Calculated properties

Crystal & Case & Functional & Remark & Result \\
\hline
vacuum-separated HfO$_2$ (100) slab containing 6 cation layers and constructed from the monoclinic structure (space group P21/c) & p(1×2) cell, clean slab & r2SCAN+rVV10 & not checked against measurements & mean bond length of O bound to 2 cations (at the surface) 1.97 Å; mean Bader charge of O bound to 2 cations (at the surface) -1.22 e; mean bond length of O bound to 4 cations (at the surface) 2.23 Å; mean Bader charge of O bound to 4 cations (at the surface) -1.38 e \\
β-Si3N4(0001) with 6.0 NH2 and 6.0 NH per nm², after adsorbing 4.0 HF per nm² & removal of one surface atom as NH3(g), 1.50 nm² cell & r2SCAN+rVV10 & not checked against measurements; an upper bound & removal energy (at the easiest site found, with any ligands taken from the surface) 0.53 eV \\
amorphous In-Ga-O with In:Ga = 1:1 & In atom (with a share of the trapped electrons; neighbours O at 2.24, 2.30, 2.51 and 2.54 Å; nearest metal Ga at 3.23 Å; 3.88 Å from the defect) at interstitial H (charge -1; as a hydroxyl; nearest metals Ga at 2.4 Å, In at 2.6 Å, In at 2.7 Å, Ga at 2.8 Å and Ga at 2.9 Å) & r2SCAN meta-GGA & a learned potential made the glass; the structure isn't a minimum in HSE06; metals trap two of the electrons, and in HSE06 such forms are almost never as stable as charge +1; includes a lasting rearrangement of the glass & gain of s electrons in the atom's sphere (relative to the same atom without the defect) 0.30 \\
polar orthorhombic (Pca21) ZrO$_2$ with Gd on 12.5% of the cation sites and F on 6.25% of the anion sites & fully relaxed Zr$_{28}$Gd$_4$O$_{60}$F$_4$ supercell, one special quasi-random structure & DFT (PBEsol) & not checked against measurements & mean optical permittivity 5.24 \\